Simulation summary

According to optB86b-vdW, W incorporated on the Sn sublattice in Cr3Si-type SnMo3 (1 in every 8 substituted) has a density of states N(E) averaged over approximately EF ± 0.4 eV of 0.676 states/eV per atom. According to r2SCAN+D3(BJ), a (11-20)-oriented surface of In2Cd2O5 (space group R3m) (3.5 Å thick layer) has an electron affinity of 4.6 eV. According to GGA-PBEsol, Br incorporated on the Pb sublattice (site 2 of 2) in Pb3O4 (space group Pbam) (1 in every 12 substituted) has a ΔE_sub of 3.1 eV. According to DFT-LDA, ordered CsCuCdSe0.5S1.5 (space group Cm) (remark: doubtful: the cell and its end members may not have kept one structure) has a mixing energy relative to CsCuCdSe2 and CsCuCdS2 in the Cmme structure of 1.575 meV/atom. At the r²SCAN level, FeTlF6 (space group R-3) shows a lattice constant a of 5.145 Å and a c lattice constant of 14.38 Å. At the PET-OMat-S (machine-learned potential) level, KGeVCl6 (space group P312) (remark: without LO-TO splitting) shows a highest-frequency Γ mode without LO–TO splitting of 293 cm-1. At the SOGGA level, a (010)-oriented surface of Na2CsF3 (space group Immm) (9.1 Å thick layer) shows an electron affinity of 1.0 eV. According to HSE, YAlGeO5 (space group Pbam) has a calculated maximum bandgap in the neighbourhood of the Fermi energy of 5.946 eV and a calculated HOMO-LUMO gap of 5.946 eV. At the N12 level, Ni2PdPt (space group R-3m) shows a density of states N(E) averaged over approximately EF ± 0.4 eV of 1.555 states/eV per atom, a spin polarization near EF of -39.68 % and a highest spin moment of any atom of 0.647 μB. At the DFT-LDA level, CaNbIr2Al (space group I-4m2) shows a density of states N(E) averaged over approximately EF ± 0.4 eV of 0.734 states/eV per atom. According to r2SCAN+SOC, a (001)-oriented surface of SnZr2 (space group Pnma) (4.6 Å thick layer) (remark: doubtful: it includes the strain energy of another functional's geometry) has a surface energy σ of 1.7 J/m2. At the r²SCAN level, the (11-20) surface of δ-Al3Ni2 (space group P-3m1) (6.0 Å film) shows an average distance from each atom to its closest neighbor of 2.398 Å, a separation of the film's two opposite outermost atomic planes of 4.068 Å and a shortest interatomic contact of 2.340 Å. According to DD-PBE0, a neutral Cs vacancy in ordered Cs0.5K0.5NaTe (space group P4mm) (supercell of 24 atoms) (remark: doubtful) has a M_tot per cell of 0.500 μB and a highest spin moment of any atom of 0.069 μB. At the GGA-PBEsol level, the (100) surface of Sr2CoPtO6 (space group I4/m) (7.9 Å film) shows an average distance from each atom to its closest neighbor of 1.994 Å, a separation of the film's two opposite outermost atomic planes of 7.514 Å and a shortest interatomic contact of 1.666 Å. According to GGA-PBEsol, a neutral S vacancy in Zn4STe3 (space group R3m) (32-atom cell, from the pure elements) has a formation enthalpy of 3.1 eV. At the WC level, a neutral La vacancy in LaNi3Cu2 (space group P6/mmm) (36-atom cell, from the pure elements) (remark: doubtful: it includes the strain energy of another functional's geometry) shows a formation enthalpy of 4.9 eV.